LaCuTa2O7Cl (P4/mmm) by r2SCAN+U => nearest neighbours (Ta–O) 1.78 Å, nearest neighbours (Cu–O) 1.84 Å, nearest neighbours (La–O) 2.66 Å, nearest neighbours (Cu–Cl) 2.73 Å
Ca₆Ag₅ (Immm, orthorhombic) by DFT-r2SCAN => nearest neighbours (Ca–Ag) 3.14 Å
(NH3OH)Cl (P21/c) by r2SCAN+rVV10 => nearest neighbours (H–O) 1.00 Å, nearest neighbours (N–H) 1.04 Å, nearest neighbours (H–Cl) 2.04 Å
Nb₂FeCo₉ (P4/mmm, tetragonal) by DFT-r2SCAN => nearest neighbours (Co–Co) 2.48 Å, nearest neighbours (Fe–Co) 2.48 Å, nearest neighbours (Nb–Co) 2.54 Å
Pd9ZnSb2 (P4/mmm) by DFT-r2SCAN => nearest neighbours (Pd–Pd) 2.75 Å, nearest neighbours (Pd–Zn) 2.75 Å, nearest neighbours (Pd–Sb) 2.76 Å
Os₂NBr₈ (P1̄, triclinic) by r2SCAN+rVV10 => nearest neighbours (Os–N) 1.75 Å, nearest neighbours (Os–Br) 2.43 Å
BaMnIrO₆ (P312, trigonal) by r2SCAN+U => nearest neighbours (Mn–O) 1.90 Å, nearest neighbours (Ir–O) 1.93 Å, nearest neighbours (Ba–O) 2.67 Å
Sr₂In₃Al (Cm, monoclinic) by DFT-r2SCAN => nearest neighbours (In–Al) 2.81 Å, nearest neighbours (Sr–In) 3.38 Å